Calculated properties

| Formula | Space group | Functional | Long-wavelength index of refraction | ε_inf | 589 nm refractive index | Long-wavelength birefringence | Optical birefringence at 589 nm | E_onset (direct absorption, α = 1/μm) [eV] |
|---|---|---|---|---|---|---|---|---|
| Li4Fe3TeO12 | P2 | r2SCAN+U shifted to the HSE06 gap | 2.72 | 7.38 | 3.20 | 0.369 | 0.552 | 1.64 |
| CdSb2Se4 | C2/m | r2SCAN+rVV10 shifted to the HSE06 gap | 3.46 | 12.0 | 4.35 | 0.353 | 1.276 | 1.41 |